Computed values

orthorhombic V5Si in Cmmm (ε_biax = +1% in the (001) plane) was studied in GGA-PBEsol, where its density of states within about 0.2 eV of the Fermi level equals 0.953 states/eV per atom, its energy relative to the unstrained cell equals 2.022 meV/atom and its mean in-plane stress, positive in tension equals 2.816 GPa.
tetragonal NbAu6Zn in P4/mmm was studied in DFT-LDA, where its density of states within about 0.2 eV of the Fermi level equals 0.470 states/eV per atom.
Within optB88-vdW, LaPt2Pb2 in P4/nmm is found to have a density of states within about 0.2 eV of the Fermi level of 0.614 states/eV per atom.
tetragonal BaAg2PbSi in I4mm was studied in r2SCAN-L, where its density of states within about 0.2 eV of the Fermi level equals 0.392 states/eV per atom.
Within OFR2, monoclinic Ag2CuIn2 in C2/m (ε_biax = -1.5% in the (010) plane) is found to have a density of states within about 0.2 eV of the Fermi level of 0.282 states/eV per atom.
orthorhombic BaCa2Al in Cmcm was studied in r2SCAN-L, where its density of states within about 0.2 eV of the Fermi level equals 1.022 states/eV per atom.
trigonal Nb2Ti4Cu3 in P-3m1 was studied in GGA-PBEsol, where its density of states within about 0.2 eV of the Fermi level equals 0.908 states/eV per atom.
cubic SrVF6 in Fm-3m was studied in GGA-PBEsol, where its density of states within about 0.2 eV of the Fermi level equals 0.986 states/eV per atom, its spin polarisation near the Fermi level equals 100 %, its shear modulus (Hill average) equals 19.69 GPa, its Young's modulus (Hill average) equals 52.61 GPa, its elastic constant C11 equals 138.2 GPa and its elastic constant C12 equals 10.94 GPa.
ScHfIrCo in F-43m (+2% biaxial strain in the (110) plane) was studied in vdW-DF, where its density of states within about 0.2 eV of the Fermi level equals 0.603 states/eV per atom, its mean Fermi velocity equals 3.680 10⁵ m/s, its spin polarisation near the Fermi level equals 8.85 % and its largest spin moment on one atom equals 0.881 μB.
tetragonal Pt5CoAl4 in P4/mmm was studied in r2SCAN meta-GGA, where its density of states within about 0.2 eV of the Fermi level equals 0.473 states/eV per atom, its spin polarisation near the Fermi level equals -18.54 % and its largest spin moment on one atom equals 2.175 μB.
tetragonal ZrNb2Mn in P4/mmm was studied in r2SCAN meta-GGA, where its density of states within about 0.2 eV of the Fermi level equals 0.909 states/eV per atom and its mean Fermi velocity equals 3.686 10⁵ m/s.
Within vdW-DF2, CuInSn in R-3m is found to have a density of states within about 0.2 eV of the Fermi level of 0.380 states/eV per atom.
Within GGA-PBEsol, monoclinic Pd7Cu2 in C2/m is found to have a density of states within about 0.2 eV of the Fermi level of 1.313 states/eV per atom.
Within MVS, hexagonal TiWInC in P63mc is found to have a density of states within about 0.2 eV of the Fermi level of 0.369 states/eV per atom.
Within GGA-PBEsol, VPd3 in Pm-3m (+4.5% uniaxial strain along [001]) is found to have a density of states within about 0.2 eV of the Fermi level of 1.162 states/eV per atom, a mean Fermi velocity of 2.131 10⁵ m/s, a spin polarisation near the Fermi level of 86.89 %, a largest spin moment on one atom of 1.321 μB, an energy relative to the unstrained cell of 15.43 meV/atom and a uniaxial stress, positive in tension of 7.923 GPa.
tetragonal SiC in P-4m2 (ε_biax = +1% in the (001) plane) was studied in BLYP, where its density of states within about 0.2 eV of the Fermi level equals 0.283 states/eV per atom.
Within r2SCAN meta-GGA, orthorhombic Sc3RhCu2Ge3 in Amm2 is found to have a density of states within about 0.2 eV of the Fermi level of 0.515 states/eV per atom.
Within OFR2, trigonal BaSnCu2P2 in P-3m1 is found to have a density of states within about 0.2 eV of the Fermi level of 0.274 states/eV per atom.
Within r2SCAN+rVV10, tetragonal YbNi2Ge2 in I4/mmm (-1.5% strain applied along the [001] axis) is found to have a density of states within about 0.2 eV of the Fermi level of 0.584 states/eV per atom, an energy relative to the unstrained cell of 1.366 meV/atom and a uniaxial stress, positive in tension of -1.767 GPa.
Within HSE12, rhombohedral Hf5C4O in R-3m (under uniaxial strain of -3% in the [11-20] direction, other dimensions fixed) is found to have a density of states within about 0.2 eV of the Fermi level of 0.219 states/eV per atom.
Within GGA-PBEsol, hexagonal PdTe is found to have a density of states within about 0.2 eV of the Fermi level of 0.508 states/eV per atom, a mean Fermi velocity of 5.910 10⁵ m/s, a shear modulus (Hill average) of 23.76 GPa, a Young's modulus (Hill average) of 66.75 GPa, an elastic constant C11 of 152.5 GPa and an elastic constant C12 of 114.9 GPa.
Fe3Zn in Fm-3m was studied in WC, where its density of states within about 0.2 eV of the Fermi level equals 1.054 states/eV per atom, its mean Fermi velocity equals 1.981 10⁵ m/s, its spin polarisation near the Fermi level equals -57.17 % and its largest spin moment on one atom equals 2.312 μB.
Mn2Co3Ge in P-3m1 (at 6 GPa) was studied in rVV10, where its density of states within about 0.2 eV of the Fermi level equals 0.365 states/eV per atom, its spin polarisation near the Fermi level equals 99.91 % and its largest spin moment on one atom equals 2.885 μB.
Ca2Co3NiSi4 in C222 was studied in GGA-PBEsol (remark: doubtful), where its density of states within about 0.2 eV of the Fermi level equals 0.548 states/eV per atom.
Within r2SCAN+SOC, tetragonal Hf4TaC5 in I4/m is found to have a density of states within about 0.2 eV of the Fermi level of 0.166 states/eV per atom.
Within r2SCAN meta-GGA, hexagonal PtNi7 in P-6m2 ((0001) in-plane biaxial strain of +2.4%, no out-of-plane cell relaxation) is found to have a density of states within about 0.2 eV of the Fermi level of 1.436 states/eV per atom, a spin polarisation near the Fermi level of -78.55 %, a largest spin moment on one atom of 0.866 μB and a mean in-plane stress, positive in tension of 10.34 GPa.
cubic ZrPdAuIn in F-43m ((111) in-plane biaxial strain of +2%, no out-of-plane cell relaxation) was studied in GGA-PBEsol, where its density of states within about 0.2 eV of the Fermi level equals 0.456 states/eV per atom, its mean Fermi velocity equals 5.643 10⁵ m/s, its energy relative to the unstrained cell equals 13.93 meV/atom and its mean in-plane stress, positive in tension equals 6.199 GPa.
Within MS0, Nb4CN3 in Cmmm is found to have a density of states within about 0.2 eV of the Fermi level of 0.359 states/eV per atom.
Within r2SCAN meta-GGA, monoclinic Mo5Ru3Ni2 in Cm (P = 7.5 GPa) is found to have a density of states within about 0.2 eV of the Fermi level of 0.874 states/eV per atom.
orthorhombic MoCo5 in Cmmm was studied in GGA-PBEsol, where its density of states within about 0.2 eV of the Fermi level equals 1.323 states/eV per atom, its spin polarisation near the Fermi level equals -23.03 % and its largest spin moment on one atom equals 1.065 μB.
orthorhombic CuGe4Se5 in Immm was studied in r2SCAN meta-GGA, where its density of states within about 0.2 eV of the Fermi level equals 0.340 states/eV per atom.
orthorhombic In3Te in Imm2 was studied in r2SCAN+SOC, where its density of states within about 0.2 eV of the Fermi level equals 0.344 states/eV per atom and its mean Fermi velocity equals 8.938 10⁵ m/s.